Calculated properties

* CoO<sub>24</sub>Sc<sub>3</sub>W<sub>4</sub>Y<sub>4</sub>(100) surface [P1, triclinic]: r2SCAN+rVV10 surface energy 1.38 J/m²
* Al<sub>2</sub>C<sub>2</sub>Ca<sub>3</sub>O<sub>2</sub> [R-3m, rhombohedral]: HSE06 volume 13.3 Å³ per atom
* Al<sub>3</sub>O<sub>6</sub>SrTl [P-43m, cubic]: r²SCAN net moment 0.00 μB per atom
* Sn3TaO8 [Immm], wavelength: 633, thickness: 10: r²SCAN mean ε2 of the transitions between bands from 800 to 2500 nm 4.9